Task: estimate the r2SCAN result for the neutral Be self-interstitial (Be_i) in NaLiBe2As2 (P-3m1) (54-atom cell).
Answer: maximum atomic displacement in the host lattice 1.349 angstrom

Q: What does r2SCAN give for a neutral P interstitial in In4PAsSb2 (I-42m) (32-atom cell)?
A: The maximum atomic displacement in the host lattice is 0.941 angstrom.

Q: What does r2SCAN give for neutral N at an interstitial site (N_i) in Ca3AsP2 (P-62m) (36-atom cell)?
A: The maximum atomic displacement in the host lattice is 0.261 angstrom.

Q: What does r2SCAN give for a neutral Mg monovacancy (V_Mg) in MgAc2O4 (I4/mmm) (35-atom cell)?
A: The maximum atomic displacement in the host lattice is 0.173 angstrom.

Task: estimate the r2SCAN result for neutral C at an interstitial site (C_i) in Ta5BGe3 (P63/mcm) (36-atom cell).
Answer: maximum atomic displacement in the host lattice 0.373 angstrom

Task: estimate the r2SCAN+D3(BJ) result for a neutral Sn interstitial in SnPtS4 (P-3m1) (36-atom cell).
Answer: maximum atomic displacement in the host lattice 0.460 angstrom

Q: What does r2SCAN give for a neutral F monovacancy (V_F) (site 2 of 2) in post-perovskite sodium nickel trifluoride (30-atom cell) (remark: not the ground state)?
A: The maximum atomic displacement in the host lattice is 0.127 angstrom.

Q: What does r2SCAN+rVV10 give for neutral H at an interstitial site (H_i) in SnClBr (Pnma) (24-atom cell)?
A: The maximum atomic displacement in the host lattice is 0.726 angstrom.

Task: estimate the r2SCAN result for a neutral Si-on-Ga antisite in SrCaGaSi (Amm2) (28-atom cell).
Answer: maximum atomic displacement in the host lattice 0.050 angstrom

Task: estimate the r2SCAN+rVV10 result for neutral H at an interstitial site (H_i) in PdNb2S6 (C2/m) (27-atom cell).
Answer: maximum atomic displacement in the host lattice 0.091 angstrom

Q: What does PBEsol give for the neutral S self-interstitial (S_i) in NpS (neptunium monosulfide) (Fm-3m) (32-atom cell)?
A: The maximum atomic displacement in the host lattice is 0.261 angstrom.

Task: estimate the r2SCAN+D3(BJ) result for neutral Li at an interstitial site (Li_i) in ZrTi2Sn2S10 (P3m1) (45-atom cell).
Answer: maximum atomic displacement in the host lattice 0.233 angstrom